Q: What does r2SCAN+rVV10 give for GePTe3 (space group P21/m)?
A: The mean bond length at the P site for 6-fold coordination is 2.817 Å.